Calculated properties

## iron(III) tellurate (Fe2TeO6) in P42/mnm
r²SCAN+U results
ΔH_f: -1.51 eV/atom

## (AlxLu1−x)2O3 (x = 0.979) in R-3c, disordered solid solution
DFT (r2SCAN) results
ΔH_f: -3.30 eV/atom